formula, symmetry, system, functional, remark, result, experiment
β-ZrF4 (-111) facet, -, "reaction Zr* + F* + HCl(g) → ZrCl* + HF(g) at a top Zr atom (originally bonded to 6 F), 1.80 nm² supercell", ωB97M-V//r2SCAN+rVV10, not checked against measurements, ligand uptake energy (negative = exothermic) 0.30 eV, -
Pt in place of one Mo atom 5.2 Å below the Mo(111) surface, -, -, r2SCAN+rVV10 on rescaled rev-vdW-DF2 geometries, the same calculation in rev-vdW-DF2 missed its lab check on pure metals, Pt-for-Mo substitution energy vs. solid platinum and molybdenum 0.54 eV, -
gas-phase dissociative ionization e⁻ + SiH3(nBu) → SiH3⁺ + nBu + 2 e⁻, -, -, r2SCAN-D4//ωB97X-D3(BJ), not checked against measurements, 0 K thermochemical limit for the reaction 11.61 eV, -
formation of acac_ads and H_ads from Hacac_ads on the Pt(111) slab, -, "Hacac: acetylacetone (enol), acac: acetylacetonate", optB88-vdW//rev-vdW-DF2, the same calculation in rev-vdW-DF2 missed its lab check, barrier height from the adsorbed reactant to the transition state 0.60 eV; E_TS relative to the gas-phase reactant -0.62 eV, -
"free-standing ZrO2 slab (parent phase: tetragonal P42/nmc, orientation: (101), cation layers: 6)", -, "bare slab with 2 Al replacing surface-layer Zr and 1 oxygen vacancy per 45 Å² in-plane cell, indices in the 3.6 × 3.6 × 5.2 Å basis", LDA on r2SCAN+rVV10 geometries, the same calculation in r2SCAN+rVV10 missed its lab check; the doped film is only metastable with the dopants in the middle, "Al segregation energy ΔE_seg (mid-film reference, negative when energetically preferred) -0.507 eV per Al", -
Li, "Fm-3m, No. 225", -, DFT (PBEsol), not checked against measurements, λ 0.403; transport EPC constant λ_tr 0.409; ω_ln (log-averaged phonon frequency) 18.0 meV, "Li (phase not stated): electron–phonon coupling constant = 0.25 (point-contact (transport-like) lambda, free-electron model, point-contact spectroscopy)"
interstitial O in amorphous InGaZnO4 (cooling rate of 270 × 10¹² K/s), -, "at a site where it rests at charge 0 as a peroxide ion, with O bonded to Ga at 1.90 Å, Ga at 2.04 Å, and O bonded to In at 2.31 Å, Zn at 2.31 Å, In at 2.63 Å", DFT (r2SCAN), "a learned potential made the glass; not checked against measurements, and a related check on crystals missed; a single hole may be bound too weakly; one site in one model", effective correlation energy U_eff -0.27 eV, -
"model ruthenium native oxide, disordered RuO2 on Ru(0001), OH density 3.8 per nm²", -, "reaction O-H* + MoOCl4 → O-MoOCl3* + HCl, cell footprint 1.57 nm², gas pressure set to 10 Pa", transition-state theory on rev-vdW-DF2//r2SCAN+rVV10, this method missed its lab check on sticking probabilities; its electronic state is in doubt; one patch of a glass that a learned potential made; other bonds change too; with estimated vibrations, log10 of the rate constant of the reverse reaction in s⁻¹ at 250 °C 8.4; log10 of the reactive sticking probability at 250 °C 0.0, -
gaseous SnF4(NHMe2)⁺, -, "doublet, in loosely held pieces, cation of: (dimethylamine)tetrafluorotin", ωB97X-D3(BJ), -, Hirshfeld partial charge on tin 1.02 e; algebraically smallest Hirshfeld charge of an individual fluorine atom -0.24 e; maximum F partial atomic charge (Hirshfeld) -0.22 e; unpaired spin population on tin from Hirshfeld analysis 0.00; Hirshfeld N_α − N_β for each F atom 0.00, -
Ga2O3 in the amorphous phase, -, "Ga atom (bonded to 4 O; to 5 O without the defect; 2.31 Å from the defect) at an O vacancy holding one H (charge +1; as H on metal; the missing O was bonded to 4 Ga; nearest metals Ga at 1.8 Å, Ga at 2.1 Å, Ga at 2.2 Å, Ga at 2.3 Å and Ga at 3.4 Å)", LAK on r2SCAN geometries, such values missed their lab check; a learned potential made the glass, ⁷¹Ga QCC (C_Q) 19.9 MHz, -
interstitial O in amorphous In-Zn-O with an In/Zn atomic ratio of 1/3, -, "at a site where it rests at charge 0 as a peroxide ion, with O bonded to Zn at 1.98 Å, In at 2.18 Å, and O bonded to Zn at 1.94 Å, Zn at 2.08 Å, In at 2.27 Å", HSE06 (relaxed in HSE06), "a learned potential made the glass; not checked against measurements, and a related check on crystals missed; one site in one model; includes a lasting rearrangement of the glass", effective correlation energy U_eff -0.67 eV, -
the gas-phase dissociative electron attachment e⁻ + SeCl(NHMe) → SeCl⁻ + NHMe, -, -, r2SCAN-D4//ωB97X-D3(BJ), not checked against measurements, 0 K thermochemical limit for the reaction 0.03 eV, -
adsorbate-free CoSi2(111) slab with a Si–Co–Si surface trilayer, -, "etch step CH3Cl(g) → CH3 (on 1 Si) + Cl (on 1 Si) (CH3Cl breaking its C-Cl bond), 1.10 nm² supercell", transition-state theory on RPBE//r2SCAN+rVV10, not checked against measurements; a structure isn't fully relaxed; its electronic state is in doubt, "log10 of the rate in s⁻¹ at which a free site reacts over the barrier with the gas at 1 Torr, 25 °C -21.6; log10 of the rate in s⁻¹ at which a free site reacts over the barrier with the gas at 1 Torr, 250 °C -11.4; log10 of the rate in s⁻¹ at which a free site reacts over the barrier with the gas at 1 Torr, 600 °C -5.8", -
"adsorbed SiHCl3 on the hydroxylated (-111) surface of monoclinic ZrO2, with 4.5 bridging OH groups per nm²", -, "coverage 0.75 per nm², reacted: split into SiHCl2 (on O and Zr) and Cl (on Zr), 1 Si-Cl bond opened", HSE06-D3//r2SCAN+rVV10, not checked against measurements; other products may be lower, reactive adsorption energy from the gas (negative if exothermic) -2.64 eV, -
isolated system of one neutral calcium atom and one neutral iron atom, -, "lowest-lying state found, measured from the free-atom dissociation limit", scalar-relativistic PBE0, not checked against measurements, interatomic potential at 0.2 Å 9799.9 eV; interatomic potential at 0.25 Å 6092.3 eV; interatomic potential at 0.3 Å 3926.5 eV; interatomic potential at 0.35 Å 2626.2 eV; interatomic potential at 0.4 Å 1830.3 eV; interatomic potential at 0.45 Å 1327.0 eV, -
[In(SO3)(H2O)5]⁺ in aqueous solution, -, "pentagonal bipyramidal, singlet, ligand bound by 2 O; ligand, in any protonation state: sulfite", ωB97M-V/SMD//B3LYP-D4 with no outer waters, -, net atomic charge of indium from intrinsic atomic orbitals 1.53 e; SO3 ligand charge (IAO) -1.30 e; average IAO charge per water ligand 0.15 e; highest IAO charge on any H atom 0.444 e, -